formula	system	functional	remark	Mo Bader charge (ground state) [e]	Bader charge on core-ionised Mo, counting the hole's positive charge [e]
pristine molybdenum (110) substrate	surface Mo atom (bonded to H and 10 Mo, and to C and Si of the adsorbate; 0.1 Å above the adsorbate-free surface's top heavy atom; one of 2 alike) beside reacted SiMe3Cl (split into C3H9Si (on Mo) and Cl (on Mo)), surface coverage 0.89 nm⁻²	r2SCAN on r2SCAN+rVV10 geometries	other products may be lower	0.13	-0.32